Calculated properties

Task: estimate the r²SCAN result for δ-MoN in P63mc.
Answer: elastic constant C33 752 GPa, elastic constant C44 253 GPa and elastic constant C66 150 GPa

Q: What does optB88-vdW give for chalcopyrite As2CdSn in I-42d, No. 122?
A: The elastic constant C33 is 66.3 GPa, the elastic constant C44 is 30.3 GPa and the elastic constant C66 is 29.5 GPa.

Q: What does rev-vdW-DF2 give for AlB2-type ScB2 in P6/mmm?
A: The elastic constant C33 is 379 GPa, the elastic constant C44 is 188 GPa and the elastic constant C66 is 225 GPa.

As measured, ClK (Fm-3m) has a C44 of 6.31 GPa (NaCl type, single crystal, 298 K, adiabatic).
Task: estimate the PBE result for ClK.
Answer: elastic constant C33 36.5 GPa, elastic constant C44 6.6 GPa and elastic constant C66 6.6 GPa